Calculated properties

Formula & Space group & Case & Method & Remark & log10 of the argon solubility (atoms per host atom) at 100 °C & log10 of the argon solubility (atoms per host atom) at 400 °C & log10 of the argon solubility (atoms per host atom) at 800 °C \\
\hline
Ru & P63/mmc & interstitial Ar, under 1 bar of Ar, if no compound forms & r²SCAN+rVV10 on rescaled r²SCAN geometries & not checked against measurements; the small cell strains the interstitial, raising its energy & -197.7 & -112.8 & -73.4 \\